DFT results

Formula & Symmetry & System & Functional & Result \\
\hline
MgTiN2 & R-3m & +1% biaxial strain in the (0001) plane & HSE06 & lattice constant a 3.028 Å; lattice constant c 14.85 Å; density 4.233 g/cm³; mean distance to the nearest neighbour 2.112 Å; shortest distance from Ti to its first shell of neighbours 2.079 Å; longest distance from Ti to its first shell of neighbours 2.079 Å \\
ScHfMo4 & F-43m & - & r²SCAN & density of states within about 0.2 eV of the Fermi level 0.698 states/eV per atom; Drude plasma energy (mean over directions) 5.095 eV; resistivity times mean free path, ρλ (mean over directions) 10.18 10⁻¹⁶ Ω m² \\